Calculated properties

Within HSE, Cs2Si2Se5 (C2/c) is found to have a calculated Eg of 3.54 eV.